DFT results

According to HSE06@PBE, the SnGeSeTe (11-20) surface in R3m (4.2 Å thick) has a CBM depth below vacuum of 3.66 eV. At the PBE+D3(BJ) level, an isolated sheet of 3R-MoSSe in R3m (thickness of 2 layers) (remark: doubtful) shows a CBM depth below vacuum of 3.57 eV. At the LDA level, the (100) surface of InGaS3 in C2/m (8.0 Å film) shows a CBM depth below vacuum of 5.42 eV. According to PBE+D3(BJ), a sheet of AlOF in Pmmn (1 layer) has a CBM depth below vacuum of 2.19 eV.